First-principles data

With r2SCAN-D4//ωB97X-D3(BJ), we obtain for gaseous NbCl5(C2H4) (name: pentachloro(ethylene)niobium) (remark: not checked against measurements) a vertical ionisation energy (VIE) of 9.96 eV, an AIE (cation rearranges) of 8.95 eV, a vertical electron affinity (VEA) of 2.50 eV, an AEA of 3.02 eV and an anion VDE of 3.17 eV. With B2GP-PLYP-D3(BJ)//ωB97X-D3(BJ), we obtain for gaseous Se(NHMe)(NEtMe) (name: (ethylmethylamido)(methylamido)selenium) (remark: not checked against measurements) a vertical ionisation energy (VIE) of 8.25 eV. Calculations on gaseous TeCl(OSiMe3) (name: chloro(trimethylsiloxo)tellurium) with ωB97M-V//ωB97X-D3(BJ) (remark: not checked against measurements) yield a vertical ionisation energy (VIE) of 8.29 eV, an adiabatic IE of 7.96 eV, a vertical electron affinity (VEA) of 0.43 eV, an AEA of 2.16 eV and an anion VDE of 3.56 eV. Calculations on gaseous SeMe(OtBu) (name: (tert-butoxo)(methyl)selenium) with PBE0-D3(BJ)//ωB97X-D3(BJ) (remark: not checked against measurements) yield a vertical ionisation energy (VIE) of 8.09 eV, an adiabatic IE of 7.58 eV, an AEA of 0.44 eV and an anion VDE of 2.02 eV. Calculations on gaseous SbMe2(OSiMe3) (name: dimethyl(trimethylsiloxo)antimony) with ωB97M-V//ωB97X-D3(BJ) (remark: not checked against measurements) yield a vertical ionisation energy (VIE) of 8.51 eV and an adiabatic IE of 8.00 eV. With B2GP-PLYP-D3(BJ)//ωB97X-D3(BJ), we obtain for gaseous BMe2(dmae) (name: (2-dimethylaminoethoxy)dimethylborane) (remark: not checked against measurements) a vertical ionisation energy (VIE) of 8.68 eV and an IP_ad (cation is a complex of weakly interacting fragments) of 7.55 eV. With CCSD(T)//ωB97X-D3(BJ), we obtain for gaseous SiCl2(py) (name: dichloro(pyridine)silicon) (remark: not checked against measurements) a vertical ionisation energy (VIE) of 8.09 eV, an adiabatic IE of 7.19 eV, a vertical electron affinity (VEA) of 0.70 eV, an AEA of 1.23 eV and an anion VDE of 1.53 eV. With CCSD(T)//ωB97X-D3(BJ), we obtain for gaseous SnMe2(OMe)2 (name: dimethoxodimethyltin) (remark: not checked against measurements) a vertical ionisation energy (VIE) of 9.68 eV, an adiabatic IE of 8.88 eV, an AEA of 0.12 eV and an anion VDE of 1.89 eV.